Calculated properties

Q: What does DFT-HSE06 give for V_O near the a-HfO2/a-In3GaZn2O8 interface (depth in a-In3GaZn2O8 = 0.5 Å, relative to interface 2) (remark: one site in one model; one charge is only metastable; the defect moves or rebonds away from this site; a lower structure may be missing; this method missed its lab check)?
A: The thermodynamic transition level ε(+2/+1) relative to the valence band maximum of amorphous In3GaZn2O8 is 3.85 eV.

Q: What does HSE06 on r2SCAN+rVV10 geometries give for layered hexagonal (held flat) AlN with Sc on 20.8% of the cation sites (stress-free, one quasi-random Al38Sc10N48 cell) (remark: this method missed its lab check)?
A: The theoretical energy band gap (counting any defect levels) is 3.3 eV.

Q: What does r2SCAN+rVV10 give for the reaction O-H* + SiMe2(nOct)(NMe2) → O-SiMe2(nOct)* + HNMe2 (SiMe2(nOct)(NMe2) = (dimethylamino)dimethyl(octyl)silane) on a-Al2O3 (7.2 OH/nm²) (lateral cell area: 2.22 nm²) (remark: one patch of a glass that a learned potential made; the slab has a lower form)?
A: The r(Si–O) for the bond formed, product structure is 1.69 Å.

Task: estimate the PBEsol on HSE06 geometries result for F on O's site next to interstitial N in monoclinic HfO2 [P21/c] (charge +1, spin 1/2, on the O site with 3 Hf at a mean 2.08 Å, about C1 symmetry, nucleus: O with 3 Hf at 2.04 to 2.14 Å, 2.5 Å from the atom with the most spin) (remark: this charge is never the stable one).
Answer: ¹⁷O isotropic hyperfine coupling constant -12.0 MHz, ¹⁷O anisotropic HFCC A_aniso (A∥ = A_iso + 2A_aniso) -10.9 MHz and spin density integrated over the atom's Voronoi cell 0.067 electrons

Task: estimate the r2SCAN+rVV10 result for a free-standing (011) film of 8 cation layers cut from polar orthorhombic (Pca21) ZrO2 (polar axis c, with 1 × (O²⁻ added on the positive face and O²⁻ taken off on the negative face) per 38 Å² cell) (remark: not checked against measurements; it may have no barrier to the lower form; only metastable).
Answer: average net cation charge from Bader analysis in cation layer 1, counted from the face with positive bound charge 2.57 e, average net cation charge from Bader analysis in cation layer 2, counted from the face with positive bound charge 2.64 e, average net cation charge from Bader analysis in cation layer 3, counted from the face with positive bound charge 2.68 e, average net cation charge from Bader analysis in cation layer 4, counted from the face with positive bound charge 2.68 e, average net cation charge from Bader analysis in cation layer 5, counted from the face with positive bound charge 2.68 e and average net cation charge from Bader analysis in cation layer 6, counted from the face with positive bound charge 2.66 e

Task: estimate the B2GP-PLYP-D3(BJ)//ωB97X-D3(BJ) result for the gas-phase electron-impact dissociative ionization C2F3I + e⁻ → CFICF⁺ (rearranged) + F + 2e⁻ (parent molecule: trifluoroiodoethylene) (remark: this method's mean absolute error is over its lab check's limit).
Answer: 0 K thermochemical threshold energy 14.26 eV

Task: estimate the HSE06 + Boltzmann transport with a constant mean free path result for orthorhombic Nb3B4 [#71] (relaxed using the r2SCAN functional, a the shortest axis and c the longest) (remark: not checked against measurements).
Answer: orbital MR (B ⊥ I, Bλ = 100 T nm, three-axis average) 1.7 %, orbital MR (B ⊥ I, Bλ = 1000 T nm, three-axis average) 39 %, longitudinal orbital magnetoresistance Δρ/ρ at Bℓ = 100 T nm, averaged over three axes 0.96 % and longitudinal orbital magnetoresistance Δρ/ρ at Bℓ = 1000 T nm, averaged over three axes 18 %

Q: What does transition-state theory on HSE06-D3(BJ)//r2SCAN+rVV10 give for the reaction N-H* + N-SiH2I* → (N)2SiH2* + HI (later ligand exchange; following N-H* + SiH2I2 → N-SiH2I* + HI; the grafted Si is bonded to one NH of the surface) on β-Si3N4(0001) with 6.0 surface NH2 and 6.0 surface NH species per square nanometre (1.50 nm² slab cell) (remark: r2SCAN+rVV10 missed its lab check on barriers; the products lie above the transition state)?
A: The log10 k (k in s⁻¹) at 100 °C is 2.4, the log10 k (k in s⁻¹) at 200 °C is 4.3, the log10 k (k in s⁻¹) at 300 °C is 5.6 and the log10 k (k in s⁻¹) at 400 °C is 6.4.

Task: estimate the HSE06 ΔSCF on r2SCAN geometries result for an O atom (neighbours Ga at 1.88 Å (which has 4 O), Ga at 1.89 Å (4 O), Ga at 1.95 Å (5 O); 1.97 Å from the defect) at an O vacancy (charge +2; the missing O was bonded to 2 Ga; nearest metals Ga at 2.4 Å, Ga at 2.7 Å, Ga at 3.0 Å, Ga at 3.3 Å and Ga at 3.5 Å) in Ga2O3 (amorphous) (remark: not checked against measurements; a learned potential made the glass; without the cell's charged background, about 0.2 eV higher per unit of positive charge).
Answer: core-electron binding energy shift ΔCEBE of O 1s from the O mean in the defect-free film 0.76 eV

Q: What does rev-vdW-DF2 give for the band of the O-H stretch of OH bonded to Si (2 modes per cell) at the reacting site before the step O-H* + SiMe2(NMe2)2 → O-SiMe(NMe2)2* + CH4 on (101) surface of α-cristobalite SiO2 with 4.9 Q³ silanols/nm² (lateral cell size 1.6 nm²) (remark: such values missed their lab check in r2SCAN+rVV10)?
A: The intensity-weighted average harmonic wavenumber is 3622 1/cm.

Task: estimate the rev-vdW-DF2 result for Mo(OH)Cl4(a) → MoCl4(a) + OH(a) on the molybdenum (110) surface (remark: this method puts whole depositions too far uphill).
Answer: reaction energy E_rxn, non-interacting separate adsorbates -1.03 eV

Task: estimate the LAK on r2SCAN geometries result for an In atom (neighbours O at 2.08, 2.08, 2.13, 2.20 and 2.22 Å; nearest metal Ga at 3.18 Å; 4.36 Å from the defect) at an O vacancy (charge +1; the missing O was bonded to 3 In and 1 Ga; nearest metals Ga at 1.7 Å, In at 2.2 Å, In at 2.5 Å, In at 2.9 Å and In at 3.4 Å) in amorphous In-Ga-Zn oxide (In:Ga:Zn = 3:1:1) (remark: not checked against measurements; a learned potential made the glass; the isotropic part lacks core polarization; this form is never the stable one in HSE06).
Answer: ¹¹⁵In hyperfine tensor average (Axx + Ayy + Azz)/3 36.9 MHz, ¹¹⁵In A-tensor principal value (smallest by absolute value) 36.4 MHz, ¹¹⁵In HFCC (intermediate-magnitude principal component) 36.9 MHz and ¹¹⁵In HFCC (largest-magnitude principal component) 37.5 MHz

Q: What does r2SCAN+rVV10 give for the reaction GeH4 → GeH3* + H* on Ge(100)-(2×1):H with one H per dimer atom (lateral cell area: 1.28 nm²) (remark: not checked against measurements)?
A: The final-state energy with products adsorbed, relative to reactants at infinite separation is -0.29 eV.

Task: estimate the DFT-r2SCAN result for oxygen at the Σ7 (321)[-111] symmetric tilt grain boundary in fcc rhodium (0.81 nm² per solute atom) (remark: not checked against measurements; the host has moments that may be an artifact).
Answer: free-surface segregation energy, ΔE_seg^FS, relative to interstitial solute in bulk Rh, for the lowest-energy site on either fracture surface (negative = segregation favored) -3.29 eV

Q: What does DFT-r2SCAN give for diffusion of Ni along the Σ9 (221)[1-10] symmetric tilt grain boundary of fcc Cu (remark: this method missed its lab check)?
A: The segregation energy referenced to the solute's lowest-energy site in bulk Cu (negative values favor segregation) is 0.00 eV.

Q: What does PBEsol (partly with r2SCAN force constants) + T-matrix and Boltzmann transport give for the In(C) defect in 4H-silicon carbide [#186] (4H structure, h site of the C sublattice, defect charge -1, scattering by free carriers omitted, mean over directions) (remark: the same calculation in r2SCAN missed its lab check on dopants that give free carriers; the defect's scattering is probably a little low; from a small supercell, whose images affect the defect strongly)?
A: The κ_lat(300 K) at a defect concentration of 1×10¹⁷ cm⁻³ is 420 W m-1 K-1, the phonon heat conductivity for 1 × 10¹⁸ defects per cubic centimetre at 300 K is 391 W m-1 K-1, the 300 K lattice thermal conductivity at a defect density of 1E19 cm-3 is 294 W m-1 K-1 and the κ_latt(300 K) at a defect concentration of 1×10²⁰ cm⁻³ is 131 W m-1 K-1.